DFT results

Ag<sub>5</sub>Al<sub>2</sub>Sr in Immm was studied in r2SCAN meta-GGA, where its C<sub>abs</sub>/V of a small sphere in water (400–700 nm) equals 34 μm²/μm³ and its C<sub>abs</sub>/V of a small sphere in water (700–1350 nm) equals 2.8 μm²/μm³.

Within r2SCAN meta-GGA, IrNiW<sub>2</sub> in Pmm2 is found to have a bulk modulus B<sub>0</sub> of 321 GPa.

Cs3RbCu2As2 in Pm was studied in HSE06 hybrid DFT, where its calculated direct band gap equals 1.69 eV and its calculated fundamental gap including spin–orbit effects equals 1.53 eV.

Within r2SCAN+U, CaCuF<sub>6</sub>Sr in C2/c is found to have an enthalpy of formation of -3.38 eV atom⁻¹.

MoFeSn in F-43m was studied in r2SCAN meta-GGA, where its pressure coefficient of the band gap dE_g/dP equals -0.7 meV/GPa, its calculated derivative of the band gap with respect to ln V equals 0.13 eV and its bulk modulus −V(∂P/∂V) equals 188 GPa.

Eu<sub>2</sub>LaPb<sub>3</sub>Pt<sub>3</sub> in Amm2 was studied in r2SCAN meta-GGA, where its 5d orbital population per La atom (occupied states) equals 2.1, its centroid of the occupied La 5d PDOS (E<sub>F</sub> = 0) equals -2.67 eV, its 4f orbital population per La atom (occupied states) equals 0.2, its centroid of the occupied La 4f PDOS (E<sub>F</sub> = 0) equals -1.99 eV, its 5d orbital population per Eu atom (occupied states) equals 1.7 and its centroid of the occupied Eu 5d PDOS (E<sub>F</sub> = 0) equals -3.02 eV.

Within r2SCAN shifted to the HSE06 gap, GaGeS<sub>16</sub>V<sub>8</sub> in P-4m2 is found to have a calculated excess of the optical onset over the energy gap of 0.35 eV, a direct absorption onset at α = 10 μm⁻¹ of 1.49 eV, a 589 nm absorption coefficient due to k-conserving transitions of 22 per μm and a photovoltaic efficiency limit of a 0.5 μm film from direct optical transitions of 20.7 %.

Rh<sub>2</sub>S<sub>2</sub>Y<sub>7</sub> in Imm2 was studied in r2SCAN meta-GGA, where its bare plasma frequency ω<sub>pl</sub> equals 1.47 eV, its Fermi velocity v<sub>F</sub> (rms) equals 1.90 ×10⁵ m/s, its ρλ equals 48.1 ×10⁻¹⁶ Ω m², its minimum plasma frequency equals 0.85 eV, its plasma frequency along the direction where it is highest equals 2.07 eV and its best-axis ρλ equals 26.7 ×10⁻¹⁶ Ω m².

Within r2SCAN meta-GGA, Pt<sub>2</sub>Rh<sub>5</sub> in I4/mmm is found to have a Fermi-level density of states g(E<sub>F</sub>) in the presence of SOC of 1.38 per eV per atom and a cohesive energy per atom with spin-orbit coupling (SOC) of 5.23 eV atom⁻¹.

Within r2SCAN+rVV10, SSe<sub>2</sub>Sn<sub>6</sub>Te<sub>3</sub> in C2/m (remark: metallic, and in good metals electrons carry most of the heat) is found to have a K/G of 1.64, a longitudinal elastic wave velocity (v<sub>l</sub>) of 3.88 km/s, a transverse speed of sound of 2.25 km/s, a mean acoustic wave velocity of 2.50 km/s, a T<sub>D</sub> of 243 K and a minimum lattice thermal conductivity κ<sub>min</sub> of 0.50 W/(m·K).

Within HSE06 hybrid DFT, Br<sub>6</sub>CuMoRb in C2 is found to have a calculated band-gap energy of 1.49 eV.

Within r2SCAN meta-GGA, Y2AgAl in P4/mmm is found to have a mean net atomic charge of Y from Bader analysis of 1.51 e, a mean net atomic charge of Ag from Bader analysis of -1.50 e and a mean net atomic charge of Al from Bader analysis of -1.53 e.